Simulation summary

r2SCAN-L gives Cd4Mg2Se5Te [Cm, No. 8] a conduction-band effective mass of 0.14 m₀.
r2SCAN+D3(BJ) gives strontium metavanadate [C2/m, No. 12] (remark: doubtful) a conduction-band effective mass of 1.97 m₀.
AM05 predicts that CsKRb2Mg4P4 [I4mm, No. 107] has a conduction-band effective mass of 0.19 m₀.
BEEF-vdW predicts that CaCd2ZnTe4 [R3m, No. 160] has a conduction-band effective mass of 0.11 m₀.